First-principles data

EAM (force field) gives PtAl4 in R-3m (remark: doubtful: it relaxed to a cell whose proportions differ from the given one's by over 8%) a lowest zone-center optical phonon frequency (negative if imaginary) of 62.98 cm⁻¹.
SOGGA predicts that CdZn3S3Se in R3m has an electron effective mass of 0.14 m_0.
PET-MAD-S 1.6+D3(BJ) (machine-learned potential) predicts that In4GaAl3P8 in I-4m2 has a ΔHf of -0.50 eV per atom.
r2SCAN meta-GGA gives YPdAgGe2 in I-4m2 (remark: without LO-TO splitting) a top zone-centre optical mode of 277 cm⁻¹.